Simulation summary

- LiCuVO4 [Imma]: DFT-r2SCAN crystallographic density Dx 4.34 g/cc, formation energy with respect to competing phases 5 meV/atom, atomization energy per atom 5.10 eV atom⁻¹
- rhombohedral Mg2HfZr2 [R-3m]: DFT-r2SCAN crystallographic density Dx 5.91 g/cc, formation energy with respect to competing phases 63 meV/atom, atomization energy per atom 4.20 eV atom⁻¹, Fermi-level density of states 0.84 per eV per atom
- tetragonal MnCo [P4/mmm]: DFT-r2SCAN crystallographic density Dx 7.99 g/cc, formation energy with respect to competing phases 122 meV/atom, atomization energy per atom 4.04 eV atom⁻¹, Fermi-level density of states 0.49 per eV per atom
- Li2TcF6 [P-31m]: r2SCAN+rVV10 crystallographic density Dx 4.07 g/cc, formation energy with respect to competing phases -85 meV/atom, atomization energy per atom 4.56 eV atom⁻¹
- Pb8Ge7VF48 [P-1]: PBE0 crystallographic density Dx 4.93 g/cc, formation energy with respect to competing phases -1 meV/atom
- 10H-carborundum [P3m1]: DFT-r2SCAN crystallographic density Dx 3.23 g/cc, formation energy with respect to competing phases -294 meV/atom, atomization energy per atom 6.44 eV atom⁻¹ [experiment: SiC (phase not stated): cohesive energy = 1227.7 kJ/mol; SiC (α (hexagonal), P63mc): density = 3.21 g/cm³]
- monoclinic PdSi15C16 [Cm]: DFT-r2SCAN crystallographic density Dx 3.54 g/cc, formation energy with respect to competing phases 182 meV/atom, atomization energy per atom 6.24 eV atom⁻¹
- orthorhombic CaSc2S4 [Pnma]: DFT-r2SCAN crystallographic density Dx 2.95 g/cc, formation energy with respect to competing phases -5 meV/atom, atomization energy per atom 5.40 eV atom⁻¹
- rhombohedral Co24OS32 [R-3m], NM calculation: DFT-r2SCAN crystallographic density Dx 5.09 g/cc, atomization energy per atom 4.16 eV atom⁻¹, Fermi-level density of states 0.658 per eV per atom
- monoclinic TaNbO4 [C2/m]: DFT-r2SCAN crystallographic density Dx 6.90 g/cc, formation energy with respect to competing phases 58 meV/atom, atomization energy per atom 7.11 eV atom⁻¹
- monoclinic Ag2Al2Te3Se [C2]: r2SCAN+rVV10 crystallographic density Dx 5.30 g/cc, formation energy with respect to competing phases 15 meV/atom, atomization energy per atom 3.47 eV atom⁻¹
- tetragonal Nb7SbSi8O32 [I-42m]: DFT-r2SCAN crystallographic density Dx 4.82 g/cc, formation energy with respect to competing phases 150 meV/atom, atomization energy per atom 6.39 eV atom⁻¹
- Ni4Al [I4/m]: DFT-r2SCAN crystallographic density Dx 7.96 g/cc, formation energy with respect to competing phases 49 meV/atom, atomization energy per atom 4.73 eV atom⁻¹, Fermi-level density of states 0.87 per eV per atom
- hcp zinc metal [P6_3/mmc], NM calculation: DFT-r2SCAN crystallographic density Dx 7.57 g/cc, atomization energy per atom 1.47 eV atom⁻¹, Fermi-level density of states 0.183 per eV per atom [experiment: Zn (P63/mmc): cohesive energy = 130.4 kJ/mol, or 1.3515 eV per atom (atomisation enthalpy at 298 K, vapor pressure); Zn (hcp, P63/mmc): density = 7133 kg/m³ (298 K)]
- La3PdSb2 [Pnma]: DFT-r2SCAN crystallographic density Dx 7.05 g/cc, formation energy with respect to competing phases 99 meV/atom, atomization energy per atom 4.70 eV atom⁻¹, Fermi-level density of states 0.73 per eV per atom
- orthorhombic Zn2GaPN4 [Pmn2_1]: DFT-r2SCAN crystallographic density Dx 5.62 g/cc, formation energy with respect to competing phases 25 meV/atom, atomization energy per atom 4.12 eV atom⁻¹
- beta-copper monoselenide: DFT-r2SCAN crystallographic density Dx 6.03 g/cc, formation energy with respect to competing phases 18 meV/atom, atomization energy per atom 3.40 eV atom⁻¹, Fermi-level density of states 0.30 per eV per atom [experiment: CuSe (P63/mmc): cohesive energy = 603 kJ/mol (heats of formation); CuSe (klockmannite (α), P63/mmc): density = 5.99 g/cm³]
- monoclinic Y8MgNi3F32 [C2/m]: r2SCAN+U crystallographic density Dx 4.42 g/cc, formation energy with respect to competing phases 47 meV/atom
- cubic Sc3HgN [Pm-3m]: r2SCAN+rVV10 crystallographic density Dx 6.76 g/cc, formation energy with respect to competing phases -108 meV/atom, atomization energy per atom 4.92 eV atom⁻¹, Fermi-level density of states 0.16 per eV per atom
- orthorhombic W3NiB3 [Cmcm]: DFT-r2SCAN crystallographic density Dx 14.85 g/cc, formation energy with respect to competing phases -8 meV/atom, atomization energy per atom 7.17 eV atom⁻¹, Fermi-level density of states 0.28 per eV per atom
- cubic Ca26MgF54 [Fm-3m]: DFT-r2SCAN crystallographic density Dx 3.24 g/cc, formation energy with respect to competing phases 11 meV/atom, atomization energy per atom 5.48 eV atom⁻¹
- Ta5NbC4 [C2/m]: DFT-PBEsol crystallographic density Dx 13.71 g/cc, formation energy with respect to competing phases 71 meV/atom, Fermi-level density of states 0.24 per eV per atom
- orthorhombic Ti3Rh5 [Pbam]: DFT-r2SCAN crystallographic density Dx 9.52 g/cc, formation energy with respect to competing phases -28 meV/atom, atomization energy per atom 5.98 eV atom⁻¹, Fermi-level density of states 0.49 per eV per atom
- monoclinic Cd2SeO5 [C2/c]: DFT-r2SCAN crystallographic density Dx 6.80 g/cc, formation energy with respect to competing phases 106 meV/atom, atomization energy per atom 3.29 eV atom⁻¹
- Ag3SbS4 [Pmn21]: DFT-r2SCAN crystallographic density Dx 4.92 g/cc, formation energy with respect to competing phases 9 meV/atom, atomization energy per atom 3.05 eV atom⁻¹
- Li3Ni4CoO8 [C2/m]: DFT-r2SCAN crystallographic density Dx 5.44 g/cc, formation energy with respect to competing phases 9 meV/atom, atomization energy per atom 4.68 eV atom⁻¹, Fermi-level density of states 0.11 per eV per atom
- tetragonal HfVGe [I4/mmm]: DFT-r2SCAN crystallographic density Dx 10.07 g/cc, formation energy with respect to competing phases -73 meV/atom, atomization energy per atom 5.68 eV atom⁻¹, Fermi-level density of states 0.37 per eV per atom
- monoclinic Nb6C5: DFT-r2SCAN crystallographic density Dx 7.70 g/cc, formation energy with respect to competing phases 54 meV/atom, atomization energy per atom 7.60 eV atom⁻¹, Fermi-level density of states 0.35 per eV per atom
- orthorhombic LaRh [Cmcm]: DFT-r2SCAN crystallographic density Dx 8.51 g/cc, formation energy with respect to competing phases 44 meV/atom, atomization energy per atom 5.45 eV atom⁻¹, Fermi-level density of states 0.34 per eV per atom
- monoclinic CuMgInTe3 [Cm]: r2SCAN+rVV10 crystallographic density Dx 5.22 g/cc, formation energy with respect to competing phases 27 meV/atom, atomization energy per atom 3.22 eV atom⁻¹
- orthorhombic CaB2C6 [Amm2]: r2SCAN+rVV10 crystallographic density Dx 2.17 g/cc, formation energy with respect to competing phases 48 meV/atom, atomization energy per atom 6.98 eV atom⁻¹
- Th [Fm-3m], no spin: r2SCAN+rVV10 crystallographic density Dx 12.30 g/cc, atomization energy per atom 6.36 eV atom⁻¹, Fermi-level density of states 1.123 per eV per atom [experiment: Th (Fm-3m): cohesive energy = 5.926 eV per atom; Th (α, face-centred cubic, Fm-3m): density = 11.72 g/cm³ (298 K)]